Relaxed structures from a DFT study of interstitial H near the interface of SiO2 on Si0.75Ge0.25(110) strained to Si

They can include metastable forms and reference structures, such as a clean host or a free molecule. Learned potentials proposed many of the starting structures, and made any amorphous part.

A periodic cell (Ge24H7O73Si128, charge -1), relaxed in r2SCAN:
232
Lattice="10.8886 0 0 0 11.5491 0 -0.1192 0.8476 31.2664" pbc="T T T"
Si 1.504 4.108 0.548
Si 1.496 0.331 0.623
Si 7.935 2.17 0.649
Si 7.974 6.092 0.629
Si 1.469 7.91 0.646
Si 2.863 6.044 0.69
Si 2.733 9.892 0.706
Si 2.894 2.216 0.785
Si 6.69 4.147 0.842
Si 6.716 8.046 0.845
Si 8.077 9.947 0.806
Si 6.632 0.225 0.858
Si 0.011 0.308 2.51
Si 9.502 2.208 2.463
Si 0.023 4.128 2.46
Si 9.501 6.033 2.464
Ge 0.024 7.959 2.567
Si 9.544 9.931 2.621
Si 4.033 6.055 2.72
Si 3.994 9.911 2.695
Si 5.352 0.254 2.787
Si 4.05 2.19 2.793
Ge 5.41 4.131 2.815
Ge 5.403 8.002 2.797
Si 1.248 0.274 4.546
Si 8.17 2.198 4.471
Si 1.293 4.164 4.493
Si 8.21 6.049 4.496
Si 6.793 0.294 4.62
Si 2.676 6.051 4.611
Si 1.306 7.948 4.61
Ge 2.654 9.905 4.638
Ge 8.194 9.908 4.606
Ge 2.623 2.204 4.654
Si 6.865 4.134 4.663
Si 6.832 7.95 4.674
Si -0.024 0.247 6.515
Ge 9.478 2.171 6.484
Ge -0.008 4.152 6.499
Si 4.091 6.045 6.513
Si 9.507 6.089 6.469
Si 5.47 0.258 6.564
Ge 4.088 2.209 6.598
Si 5.482 4.146 6.562
Si -0.014 7.981 6.553
Si 5.446 7.973 6.575
Si 4.093 9.9 6.565
Si 9.524 9.891 6.583
Ge 8.14 6.062 8.43
Ge 1.359 0.265 8.478
Si 6.806 0.264 8.493
Si 2.716 2.219 8.54
Si 8.14 2.189 8.473
Si 1.349 4.106 8.483
Si 6.789 4.102 8.499
Ge 2.732 6.05 8.484
Si 1.351 7.995 8.481
Si 6.762 8.005 8.529
Si 2.754 9.872 8.505
Si 8.162 9.896 8.503
Si 9.508 2.185 10.397
Si 0.008 4.085 10.414
Si 4.093 6.084 10.442
Ge 9.56 6.061 10.408
Si 0.038 8.017 10.441
Si 9.53 9.895 10.421
Si -0.016 11.816 10.449
Ge 5.425 11.807 10.448
Si 4.034 2.196 10.47
Ge 5.435 4.124 10.467
Si 5.45 7.983 10.485
Si 4.052 9.857 10.474
Si 8.149 2.186 12.322
Si 1.35 4.095 12.35
Si 2.705 2.181 12.399
Si 6.803 4.09 12.421
Ge 2.706 6.063 12.375
Ge 8.155 6.052 12.396
Si 1.338 8.021 12.415
Si 2.74 9.9 12.434
Ge 8.179 9.886 12.394
Si 1.367 11.799 12.369
Si 6.797 11.826 12.404
Si 6.752 7.985 12.451
Si 4.079 2.164 14.314
Ge 9.538 2.201 14.25
Si 0.035 4.13 14.289
Si 5.445 4.071 14.342
Si 9.577 6.05 14.305
Si 5.434 11.812 14.319
Ge 4.129 6.074 14.36
Si 0.009 7.977 14.366
Si 5.465 8.038 14.437
Si 4.042 9.914 14.424
Si 9.515 9.859 14.376
Ge 0.042 11.775 14.361
Si 1.478 4.067 16.145
Ge 8.135 6.05 16.191
Si 6.777 11.806 16.247
Si 2.782 2.129 16.262
Ge 8.216 2.175 16.268
Si 6.782 4.091 16.266
Si 2.738 6.002 16.28
Si 8.107 9.886 16.258
Si 1.387 11.782 16.345
Ge 1.344 7.953 16.38
Si 6.74 7.991 16.429
Si 2.802 9.85 16.482
H 4.347 8.526 16.809
Si 0.21 4.171 18.063
Si 9.552 5.922 18.059
Si 4.15 2.176 18.191
Si 9.682 2.308 18.175
Si 5.464 4.117 18.223
Si 4.059 5.996 18.2
Si 10.683 7.964 18.246
Si 9.432 9.961 18.173
Si 5.467 11.778 18.194
Si 5.217 8.008 18.279
Si -0.016 11.804 18.262
Si 3.96 10.007 18.528
H 3.232 2.171 19.372
O 8.644 2.74 19.39
O 8.625 5.491 19.362
O 1.068 4.311 19.485
O 6.478 11.736 19.505
O 6.4 4.096 19.595
O 3.15 5.94 19.58
O 8.554 10.082 19.573
O 0.841 11.586 19.659
O 6.039 7.663 19.768
Si 7.978 4.117 19.929
O 3.229 10.526 19.946
Si 1.933 5.317 20.42
Si 7.435 10.846 20.447
Si 0.335 7.929 20.512
Si 1.779 10.706 20.642
O 1.04 6.538 20.995
O 1.182 9.239 20.977
H 9.923 8.001 21.21
Si 6.082 8.189 21.275
O 6.641 9.716 21.29
O 8.283 4.116 21.497
O 8.098 11.877 21.511
O 2.487 4.488 21.685
O 4.616 8.242 21.997
O 1.801 11.469 22.066
O 6.963 7.233 22.286
O 3.105 2.082 22.61
O 4.953 3.974 22.57
Si 3.36 3.678 22.739
Si 8.722 4.623 22.941
Si 7.72 0.841 22.991
O 6.635 2.029 22.998
O 9.175 6.185 23
Si 2.07 1.005 23.223
O 9.96 3.755 23.485
Si 8.082 7.295 23.467
Si 6.094 3.423 23.592
Si 4.452 8.358 23.597
O 8.416 8.888 23.649
O 0.733 1.759 23.732
O 9.063 1.282 23.755
O 7.363 4.402 23.82
O 7.031 11.189 23.796
O 3.216 9.311 23.984
Si 10.201 2.326 24.204
O 4.127 6.886 24.216
H 0.384 9.65 24.178
O 2.947 4.055 24.272
O 5.819 8.948 24.257
Si 7.23 9.729 24.408
O 2.679 11.786 24.517
O 5.355 3.268 25.039
O 7.811 6.871 25.034
O 0.814 9.912 24.995
Si 2.396 10.262 25.003
Si 3.913 3.807 25.556
Si 3.613 6.705 25.744
O 10.086 2.546 25.811
O 2.01 6.945 25.841
O 7.596 9.936 25.973
O 10.275 7.148 26.116
O 9.026 4.895 26.341
O 4.027 5.242 26.305
Si 8.792 6.496 26.271
O 3.278 2.698 26.529
O 2.877 10.044 26.537
H 6.65 12.259 26.493
O 4.363 7.847 26.598
Si 0.798 7.062 26.901
Si 9.438 3.464 26.97
Si 6.771 10.894 27.002
O 5.322 10.257 27.227
Si 4.071 9.271 27.305
O 8.113 2.808 27.643
O 8.119 7.063 27.627
O 1.374 1.334 27.791
O 0.87 5.795 27.889
O 1.015 8.329 27.87
Si 2.65 2.307 27.95
O 10.461 3.621 28.219
O 7.489 10.902 28.451
O 9.873 12.051 28.555
O 2.168 3.659 28.709
O 9.691 9.447 28.715
Si 0.786 4.498 28.819
O 3.732 1.51 28.86
O 7.393 4.972 28.938
O 3.84 8.883 28.864
Si 7.447 3.373 29.006
Si 7.428 6.572 28.993
Si 0.37 9.2 29.046
Si 0.547 12.144 28.962
O 5.92 2.873 29.09
O 5.918 7.157 29.09
O 1.122 10.636 29.123
Si 8.944 10.832 29.098
Si 4.795 2.087 29.929
Si 4.763 7.995 29.862
O 8.304 2.921 30.319
O 8.322 7.008 30.288
O 0.671 1.349 30.393
O 0.551 4.889 30.373
O 0.499 8.526 30.51
O 3.792 6.978 30.669
O 8.872 10.924 30.705
O 5.518 0.927 30.79
H 3.558 10.761 30.832
O 3.994 3.076 30.927
O 5.513 9.013 30.868
H 5.597 5.034 30.991

A periodic cell (Ge24H7O73Si128, charge -1), relaxed in r2SCAN:
232
Lattice="10.8886 0 0 0 11.5491 0 -0.1192 0.8476 31.2664" pbc="T T T"
Si 1.514 4.117 0.544
Si 1.494 0.336 0.616
Si 7.933 2.167 0.631
Si 7.968 6.087 0.624
Si 1.467 7.914 0.641
Si 2.868 6.054 0.683
Si 2.729 9.896 0.698
Si 6.631 0.222 0.842
Si 2.9 2.218 0.766
Si 6.684 4.143 0.83
Si 6.713 8.045 0.834
Si 8.078 9.944 0.801
Si 9.497 2.21 2.449
Si 0.021 4.13 2.449
Si 0.006 0.311 2.501
Si 9.496 6.033 2.455
Ge 0.017 7.96 2.558
Si 9.54 9.933 2.616
Si 4.034 6.059 2.711
Si 3.989 9.914 2.687
Si 5.348 0.256 2.771
Si 4.045 2.191 2.781
Ge 5.405 4.131 2.804
Ge 5.4 8.006 2.787
Si 1.239 0.277 4.537
Si 8.164 2.2 4.459
Si 1.286 4.166 4.484
Si 8.203 6.05 4.486
Si 6.786 0.296 4.605
Ge 2.615 2.206 4.641
Si 2.669 6.053 4.598
Si 1.298 7.95 4.6
Ge 2.645 9.908 4.629
Ge 8.187 9.911 4.598
Si 6.858 4.135 4.652
Si 6.827 7.953 4.664
Si 10.854 0.249 6.505
Si 5.459 0.262 6.547
Ge 9.468 2.174 6.474
Si 5.471 4.149 6.548
Ge -0.018 4.155 6.49
Si 4.08 6.047 6.5
Si 9.496 6.092 6.46
Si -0.025 7.984 6.541
Ge 4.076 2.212 6.587
Si 5.435 7.976 6.562
Si 4.082 9.903 6.556
Si 9.513 9.895 6.576
Ge 8.124 6.064 8.419
Ge 1.345 0.269 8.468
Si 6.79 0.267 8.474
Si 2.704 2.222 8.53
Si 8.126 2.192 8.46
Si 1.336 4.109 8.477
Si 6.774 4.104 8.486
Ge 2.72 6.053 8.47
Si 1.338 7.998 8.468
Si 6.749 8.008 8.517
Si 2.74 9.876 8.496
Si 8.147 9.9 8.492
Si 9.489 2.188 10.386
Si -0.013 4.088 10.405
Si 4.08 6.085 10.426
Ge 9.543 6.064 10.396
Si 0.018 8.02 10.424
Si 9.512 9.9 10.412
Si -0.034 11.819 10.435
Ge 5.41 11.813 10.429
Si 4.013 2.199 10.465
Ge 5.418 4.123 10.453
Si 5.435 7.987 10.474
Si 4.036 9.862 10.466
Si 8.136 2.19 12.316
Si 1.318 4.102 12.347
Ge 2.68 6.061 12.348
Si 2.676 2.188 12.395
Si 6.783 4.091 12.406
Ge 8.139 6.047 12.386
Si 1.312 8.015 12.397
Si 6.751 7.992 12.429
Si 2.708 9.899 12.417
Ge 8.173 9.897 12.394
Si 1.342 11.804 12.358
Si 6.779 11.829 12.383
Ge 9.527 2.217 14.248
Si 4.051 2.172 14.305
Si 0.028 4.143 14.308
Si 5.425 4.068 14.323
Ge 4.101 6.064 14.328
Si 9.534 6.05 14.312
Si -0.028 7.968 14.34
Ge 0.016 11.777 14.349
Si 5.416 11.835 14.29
Si 5.427 8.03 14.382
Si 4.033 9.92 14.387
Si 9.49 9.853 14.395
Si 1.502 4.067 16.161
Ge 8.057 6.062 16.19
Si 6.75 11.831 16.204
Si 2.857 2.147 16.318
Ge 8.187 2.197 16.251
Si 6.728 4.091 16.267
Si 2.742 6.023 16.273
Ge 1.307 7.96 16.346
Si 8.063 9.917 16.274
Si 1.381 11.867 16.319
Si 6.673 8.03 16.385
Si 2.693 9.919 16.371
Si 0.19 4.199 18.048
Si 9.516 5.946 18.035
Si 4.252 1.988 18.248
Si 9.666 2.331 18.151
Si 5.426 4.017 18.238
Si 4.067 5.934 18.205
Si 10.65 7.992 18.228
Si 9.408 10.006 18.176
Si -0.022 11.828 18.226
H 6.62 10.13 18.261
Si 5.695 11.465 18.28
Si 5.266 7.925 18.365
Si 3.946 9.93 18.387
H 3.25 2.128 19.363
O 8.658 2.752 19.391
O 8.619 5.5 19.354
O 1.006 4.349 19.493
O 6.4 4.1 19.586
O 3.111 5.951 19.554
O 8.684 10.242 19.646
O 0.822 11.615 19.633
O 6.472 11.9 19.707
O 6.11 7.68 19.79
O 3.046 10.234 19.756
Si 7.974 4.124 19.924
Si 1.902 5.339 20.416
Si 0.251 7.921 20.506
Si 7.498 10.928 20.505
Si 1.712 10.651 20.579
O 1.029 6.572 20.997
O 0.979 9.279 21.037
H 9.806 7.9 21.143
Si 6.153 8.223 21.301
O 6.729 9.731 21.298
O 8.273 4.139 21.492
O 8.179 11.892 21.623
O 2.478 4.516 21.676
O 4.674 8.265 21.99
O 1.92 11.451 21.968
O 7.015 7.237 22.287
O 3.084 2.104 22.587
O 4.946 3.979 22.571
Si 3.349 3.694 22.726
Si 8.723 4.613 22.943
O 6.622 2.024 23.034
O 9.202 6.168 23.029
Si 7.714 0.843 23.076
Si 2.071 0.985 23.154
O 9.953 3.718 23.464
Si 8.12 7.294 23.482
O 0.689 1.683 23.64
Si 6.084 3.431 23.6
Si 4.482 8.357 23.591
O 8.447 8.888 23.672
O 7.36 4.404 23.82
O 7.001 11.175 23.836
O 9.011 1.286 23.915
O 3.254 9.32 23.966
H 0.401 9.638 24.131
Si 10.214 2.308 24.214
O 4.13 6.884 24.195
O 2.932 4.065 24.261
O 5.852 8.911 24.27
Si 7.249 9.715 24.433
O 2.663 11.783 24.467
O 5.341 3.289 25.045
O 7.82 6.87 25.042
O 0.83 9.88 24.954
Si 2.405 10.261 24.971
Si 3.894 3.819 25.549
Si 3.61 6.716 25.725
O 10.192 2.584 25.819
O 2.009 6.969 25.816
O 7.615 9.92 25.997
O 10.28 7.158 26.118
O 9.047 4.896 26.334
O 4.006 5.254 26.298
Si 8.803 6.495 26.275
O 3.257 2.708 26.519
O 2.878 10.057 26.511
H 6.69 12.259 26.502
O 4.363 7.859 26.574
Si 0.809 7.073 26.889
Si 9.477 3.472 26.966
Si 6.783 10.891 27.009
O 5.321 10.274 27.203
Si 4.072 9.284 27.282
O 8.146 2.806 27.623
O 8.128 7.058 27.63
O 1.367 1.341 27.793
Si 2.646 2.311 27.945
O 0.9 5.799 27.868
O 1.027 8.335 27.864
O 10.469 3.643 28.237
O 7.483 10.887 28.469
O 9.867 12.047 28.551
O 2.177 3.661 28.716
O 9.696 9.443 28.709
O 3.734 1.509 28.842
Si 0.804 4.516 28.817
O 3.848 8.892 28.843
O 7.385 4.963 28.92
Si 7.461 3.364 28.983
Si 7.425 6.563 28.986
Si 0.375 9.201 29.04
Si 0.541 12.147 28.96
O 5.936 2.851 29.064
O 5.916 7.153 29.078
O 1.122 10.64 29.121
Si 8.945 10.824 29.1
Si 4.764 8 29.844
Si 4.804 2.081 29.909
O 8.31 2.919 30.304
O 8.317 6.995 30.283
O 0.66 1.351 30.391
O 0.567 4.921 30.366
O 0.503 8.525 30.502
O 3.786 6.991 30.654
O 8.884 10.915 30.708
O 5.52 0.918 30.773
H 3.555 10.762 30.825
O 4.006 3.07 30.912
O 5.515 9.016 30.852
H 5.593 5.037 30.978

A periodic cell (Ge24H7O73Si128, charge +1), relaxed in r2SCAN:
232
Lattice="10.8886 0 0 0 11.5491 0 -0.1192 0.8476 31.2664" pbc="T T T"
Si 1.512 4.099 0.54
Si 1.495 0.327 0.61
Si 7.936 2.164 0.625
Si 7.971 6.08 0.627
Si 2.864 6.042 0.669
Si 1.466 7.904 0.651
Si 2.728 9.887 0.697
Si 6.638 0.217 0.848
Si 2.903 2.206 0.765
Si 6.686 4.137 0.83
Si 6.719 8.039 0.837
Si 8.08 9.938 0.8
Si 9.499 2.206 2.447
Si 0.022 4.124 2.45
Si 0.008 0.307 2.498
Si 9.5 6.028 2.459
Ge 0.018 7.954 2.568
Si 9.546 9.928 2.614
Si 4.031 6.051 2.703
Si 3.992 9.908 2.686
Si 5.35 0.251 2.777
Si 4.048 2.184 2.781
Ge 5.403 4.125 2.802
Ge 5.397 7.998 2.786
Si 1.241 0.273 4.534
Si 8.161 2.197 4.454
Si 1.288 4.162 4.482
Si 8.201 6.046 4.486
Si 6.787 0.292 4.611
Ge 2.615 2.202 4.638
Si 2.669 6.05 4.594
Si 1.302 7.946 4.604
Ge 2.646 9.904 4.628
Ge 8.185 9.907 4.593
Si 6.857 4.132 4.65
Si 6.826 7.949 4.663
Si 10.85 0.247 6.498
Ge 9.467 2.172 6.467
Si 5.469 4.146 6.547
Ge -0.021 4.153 6.484
Si 4.082 6.045 6.495
Si 9.497 6.09 6.457
Si 10.861 7.982 6.542
Si 5.457 0.26 6.554
Ge 4.076 2.21 6.584
Si 5.433 7.974 6.562
Si 4.081 9.902 6.555
Si 9.512 9.892 6.57
Ge 8.122 6.065 8.413
Ge 1.342 0.27 8.461
Si 6.791 0.269 8.483
Si 2.698 2.223 8.523
Si 8.126 2.192 8.453
Si 1.332 4.11 8.47
Si 6.775 4.104 8.484
Ge 2.714 6.053 8.462
Si 1.335 7.998 8.469
Si 6.75 8.01 8.515
Si 2.735 9.877 8.493
Si 8.145 9.901 8.488
Si 9.486 2.19 10.38
Si -0.015 4.089 10.4
Ge 5.41 4.125 10.446
Si 4.079 6.09 10.414
Ge 9.541 6.065 10.388
Si 0.015 8.023 10.424
Si 9.511 9.904 10.406
Si -0.036 11.823 10.429
Ge 5.401 11.819 10.438
Si 4.007 2.204 10.458
Si 5.429 7.991 10.469
Si 4.034 9.866 10.463
Si 8.122 2.196 12.303
Si 1.328 4.114 12.336
Ge 2.682 6.074 12.337
Si 1.346 11.81 12.35
Si 2.678 2.193 12.392
Si 6.769 4.095 12.403
Ge 8.121 6.05 12.368
Si 1.309 8.024 12.4
Si 6.738 7.994 12.43
Si 2.71 9.906 12.417
Ge 8.153 9.902 12.376
Si 6.765 11.836 12.4
Ge 9.546 2.24 14.203
Si 4.053 2.184 14.309
Si 5.424 4.082 14.334
Si 0.021 4.171 14.278
Ge 4.088 6.068 14.328
Si 9.507 6.057 14.291
Si 10.831 7.97 14.327
Ge 0.01 11.786 14.333
Si 5.414 11.84 14.338
Si 5.418 8.031 14.395
Si 4.029 9.919 14.402
Si 9.479 9.87 14.36
Ge 8.276 2.272 16.235
Si 1.43 4.094 16.168
Ge 8.087 6.07 16.208
Si 6.872 11.899 16.197
Si 2.758 2.162 16.259
Si 6.739 4.112 16.274
Si 2.711 6.026 16.259
Si 2.601 9.876 16.329
Si 8.099 9.918 16.268
Si 1.318 11.853 16.343
Ge 1.231 7.921 16.351
Si 6.696 8.036 16.383
H 4.794 10.809 17.787
Si 0.188 4.205 18.106
Si 9.501 5.94 18.085
Si 5.651 0.541 18.165
Si 4.065 2.239 18.232
Si 9.665 2.342 18.198
Si 4.003 5.984 18.205
Si 9.408 9.973 18.187
Si 5.443 4.134 18.253
Si 10.645 7.97 18.285
Si -0.048 11.822 18.28
Si 5.33 7.88 18.378
Si 3.801 9.717 18.359
O 8.554 2.74 19.355
O 8.56 5.498 19.369
H 3.224 2.127 19.457
O 1.069 4.342 19.508
O 6.349 4.114 19.635
O 3.09 6.027 19.571
O 8.492 10.116 19.555
O 0.868 11.594 19.633
O 6.336 11.648 19.555
O 3.182 10.366 19.718
O 6.109 7.658 19.816
Si 7.937 4.121 19.959
Si 1.92 5.351 20.458
Si 7.401 10.839 20.491
Si 0.311 7.945 20.558
Si 1.808 10.685 20.587
O 1.004 6.551 21.034
O 1.196 9.246 20.963
H 9.902 8.055 21.249
O 6.644 9.693 21.328
Si 6.104 8.165 21.355
O 8.296 4.098 21.504
O 8.043 11.917 21.494
O 2.54 4.532 21.684
O 2.018 11.491 21.947
O 4.615 8.201 21.999
O 6.985 7.189 22.31
O 3.135 2.124 22.601
O 4.985 4.01 22.598
Si 3.392 3.714 22.765
Si 7.708 0.846 23.013
O 6.612 2.022 23.03
Si 8.757 4.598 22.957
O 9.201 6.164 22.999
Si 2.126 1 23.174
O 10.011 3.729 23.453
Si 8.114 7.267 23.496
O 0.741 1.695 23.635
Si 6.107 3.43 23.632
Si 4.44 8.335 23.614
O 9.066 1.285 23.732
O 8.42 8.863 23.653
O 7.407 4.373 23.842
O 7.046 11.165 23.784
O 3.202 9.284 23.975
Si 10.24 2.294 24.177
O 4.125 6.861 24.224
O 5.824 8.931 24.224
O 2.958 4.075 24.289
Si 7.235 9.709 24.414
O 2.718 11.78 24.469
O 0.789 10.108 24.805
H 0.337 9.274 24.953
Si 2.388 10.271 24.976
O 5.362 3.291 25.07
O 7.842 6.843 25.052
Si 3.913 3.814 25.586
O 10.131 2.525 25.781
Si 3.625 6.707 25.765
O 2.023 6.967 25.863
O 7.588 9.913 25.975
O 10.307 7.168 26.116
O 9.102 4.884 26.33
O 4.022 5.247 26.339
Si 8.832 6.478 26.289
O 3.27 2.69 26.53
O 2.852 10.013 26.509
H 6.709 12.264 26.475
O 4.395 7.865 26.575
Si 0.817 7.036 26.936
Si 9.475 3.436 26.953
Si 6.774 10.899 26.995
O 5.296 10.311 27.173
Si 4.077 9.287 27.284
O 8.131 2.805 27.611
O 8.157 7.042 27.637
O 1.378 1.311 27.787
O 0.877 5.752 27.884
O 1.015 8.306 27.9
Si 2.654 2.281 27.956
O 10.485 3.574 28.213
O 7.477 10.879 28.45
O 9.866 12.036 28.541
O 2.181 3.63 28.726
O 9.684 9.433 28.707
Si 0.795 4.459 28.827
O 3.862 8.896 28.842
O 3.741 1.482 28.852
O 7.38 4.957 28.914
Si 7.455 3.358 28.979
Si 7.434 6.556 28.991
Si 0.539 12.131 28.957
O 5.933 2.839 29.064
O 5.93 7.159 29.075
Si 0.357 9.189 29.064
O 1.113 10.622 29.13
Si 8.936 10.819 29.092
Si 4.773 7.997 29.846
Si 4.809 2.066 29.916
O 8.31 2.916 30.298
O 8.326 6.982 30.29
O 0.66 1.342 30.386
O 0.547 4.869 30.372
O 0.472 8.522 30.53
O 3.788 6.987 30.646
O 8.872 10.914 30.699
O 5.527 0.907 30.783
H 3.56 10.75 30.829
O 4.011 3.057 30.916
O 5.517 9.01 30.861
H 5.59 5.036 30.981

A periodic cell (Ge24H7O73Si128, charge +1), relaxed in HSE06:
232
Lattice="10.8886 0 0 0 11.5491 0 -0.1192 0.8476 31.2664" pbc="T T T"
Si 1.495 0.323 0.639
Si 1.51 4.098 0.559
Si 7.961 6.085 0.647
Si 7.93 2.17 0.659
Si 2.861 6.042 0.682
Si 1.466 7.905 0.667
Si 2.726 9.885 0.725
Si 2.897 2.205 0.793
Si 8.062 9.942 0.81
Si 6.628 0.226 0.87
Si 6.681 4.142 0.854
Si 6.705 8.04 0.852
Si -0.002 0.307 2.514
Si 9.495 2.208 2.469
Si 0.014 4.127 2.462
Si 9.492 6.028 2.474
Ge 0.01 7.955 2.579
Si 9.537 9.929 2.618
Si 4.024 6.052 2.717
Si 3.987 9.91 2.709
Si 5.343 0.251 2.796
Si 4.048 2.184 2.8
Ge 5.399 4.129 2.825
Ge 5.388 7.999 2.804
Si 1.231 0.273 4.545
Si 8.156 2.197 4.467
Si 1.282 4.166 4.489
Si 8.198 6.047 4.495
Si 6.784 0.293 4.621
Ge 2.605 2.203 4.648
Si 2.663 6.051 4.604
Si 1.296 7.946 4.615
Ge 2.638 9.906 4.644
Ge 8.181 9.907 4.599
Si 6.858 4.134 4.667
Si 6.824 7.948 4.676
Si 10.844 0.246 6.506
Ge 9.464 2.172 6.475
Ge -0.025 4.154 6.49
Si 4.08 6.046 6.498
Si 9.496 6.093 6.459
Si 10.858 7.984 6.549
Si 5.455 0.26 6.559
Ge 4.074 2.211 6.587
Si 5.466 4.148 6.554
Si 5.43 7.975 6.569
Si 4.082 9.902 6.563
Si 9.509 9.891 6.575
Ge 8.118 6.066 8.409
Ge 1.343 0.269 8.462
Si 6.792 0.267 8.481
Si 2.697 2.224 8.524
Si 8.122 2.192 8.458
Si 1.332 4.109 8.472
Si 6.773 4.104 8.485
Ge 2.712 6.054 8.462
Si 1.335 8.001 8.469
Si 6.745 8.011 8.519
Si 2.735 9.876 8.495
Si 8.143 9.9 8.488
Si 9.487 2.189 10.377
Si -0.016 4.086 10.397
Ge 5.41 4.128 10.444
Si 4.076 6.091 10.414
Ge 9.543 6.066 10.379
Si 0.016 8.025 10.421
Si 9.511 9.902 10.399
Si -0.038 11.821 10.425
Ge 5.403 11.816 10.431
Si 4.011 2.202 10.451
Si 5.426 7.99 10.471
Si 4.035 9.864 10.459
Si 8.122 2.2 12.294
Si 1.325 4.099 12.33
Ge 2.673 6.068 12.333
Si 1.346 11.806 12.339
Si 2.679 2.186 12.374
Si 6.775 4.098 12.394
Ge 8.13 6.056 12.361
Si 1.31 8.026 12.393
Si 6.739 7.996 12.428
Si 2.709 9.902 12.404
Ge 8.158 9.901 12.371
Si 6.774 11.838 12.387
Ge 9.515 2.232 14.214
Si 4.048 2.174 14.284
Si 5.421 4.068 14.312
Si 0.024 4.151 14.273
Ge 4.096 6.06 14.314
Si 9.551 6.057 14.262
Si -0.023 7.98 14.337
Ge -0.002 11.796 14.312
Si 5.415 11.834 14.307
Si 5.415 8.029 14.39
Si 4.032 9.93 14.378
Si 9.491 9.865 14.351
Si 2.77 2.175 16.237
Ge 8.216 2.203 16.242
Si 1.448 4.107 16.151
Si 6.741 4.081 16.238
Si 2.728 6.04 16.249
Ge 8.126 6.013 16.158
Si 8.106 9.921 16.247
Si 6.777 11.831 16.217
Si 6.778 7.998 16.324
Si 2.616 9.953 16.302
Si 1.298 11.894 16.316
Ge 1.28 7.96 16.371
Si 9.519 5.933 18.049
Si 0.198 4.201 18.081
Si 4.106 2.167 18.184
Si 9.652 2.349 18.166
Si 5.467 4.05 18.217
Si 4.014 5.873 18.192
Si 9.409 9.974 18.165
Si 5.515 11.844 18.186
Si 5.532 7.608 18.327
Si 10.646 7.974 18.259
Si 3.807 10.295 18.299
Si 10.81 11.841 18.253
H 4.478 8.832 18.48
O 8.554 5.505 19.317
H 3.215 2.143 19.379
O 8.614 2.759 19.374
O 1.066 4.346 19.487
O 8.524 10.106 19.549
O 6.423 11.7 19.532
O 6.375 4.086 19.592
O 3.13 5.97 19.561
O 3.055 10.478 19.721
O 0.749 11.643 19.659
O 6.178 7.613 19.813
Si 7.956 4.13 19.935
Si 1.928 5.339 20.441
Si 0.296 7.937 20.532
Si 7.429 10.847 20.468
Si 1.691 10.73 20.6
O 1.115 9.272 20.946
O 1.045 6.569 20.991
H 9.883 7.981 21.218
Si 6.142 8.158 21.349
O 6.65 9.686 21.273
O 8.29 4.155 21.482
O 8.075 11.886 21.51
O 2.515 4.521 21.681
O 4.652 8.179 21.983
O 1.886 11.5 21.978
O 7.023 7.198 22.31
O 3.077 2.107 22.583
O 4.956 3.961 22.572
Si 3.363 3.687 22.751
Si 7.709 0.825 23.014
O 6.634 2.018 23.013
Si 8.728 4.605 22.952
O 9.208 6.158 23.028
Si 2.07 1.002 23.192
O 9.948 3.701 23.458
Si 8.13 7.272 23.514
Si 6.089 3.412 23.606
Si 4.456 8.328 23.596
O 0.714 1.714 23.692
O 8.432 8.868 23.661
O 9.051 1.246 23.773
O 7.36 4.393 23.807
O 7.014 11.15 23.766
O 3.239 9.305 23.941
Si 10.197 2.286 24.206
O 4.102 6.87 24.212
O 5.843 8.9 24.216
O 2.95 4.054 24.276
Si 7.236 9.706 24.409
O 2.699 11.778 24.464
O 0.815 10.063 24.795
H 0.382 9.219 24.919
O 5.349 3.265 25.043
Si 2.408 10.26 24.958
O 7.855 6.855 25.068
Si 3.908 3.8 25.568
O 10.09 2.533 25.803
Si 3.622 6.701 25.756
O 2.022 6.959 25.88
O 7.591 9.929 25.963
O 10.309 7.154 26.145
O 4.028 5.238 26.305
Si 8.829 6.481 26.312
O 9.075 4.887 26.353
H 6.683 0.718 26.474
O 3.267 2.693 26.53
O 2.885 9.998 26.484
O 4.402 7.846 26.571
Si 9.459 3.447 26.98
Si 0.821 7.039 26.958
Si 6.777 10.902 26.991
O 5.316 10.285 27.183
Si 4.093 9.269 27.278
O 8.129 2.813 27.656
O 8.151 7.045 27.658
O 1.391 1.314 27.816
O 0.889 5.772 27.923
O 1.014 8.319 27.906
Si 2.662 2.291 27.961
O 10.489 3.596 28.218
O 7.498 10.893 28.432
O 9.882 12.039 28.572
O 2.184 3.64 28.721
O 9.694 9.443 28.731
Si 0.803 4.466 28.841
O 3.873 8.88 28.835
O 3.759 1.507 28.854
Si 7.458 3.371 29.022
O 7.392 4.966 28.951
Si 7.435 6.561 29.015
Si 0.554 12.131 28.983
O 5.937 2.864 29.11
O 5.929 7.151 29.097
Si 0.366 9.196 29.078
O 1.125 10.624 29.148
Si 8.941 10.827 29.103
Si 4.805 2.083 29.939
Si 4.769 7.992 29.856
O 8.311 2.929 30.338
O 8.319 6.993 30.315
O 0.675 1.333 30.413
O 0.56 4.857 30.39
O 0.487 8.527 30.54
O 3.779 6.992 30.659
O 8.839 10.917 30.705
O 5.517 0.925 30.808
O 3.991 3.06 30.935
O 5.509 9.002 30.873
H 3.56 10.751 30.86
H 5.583 5.031 31.009
